{"formula": "BeTe", "sg": "F-43m", "xc": "PBEsol", "ΔEf [eV/atom]": -0.35}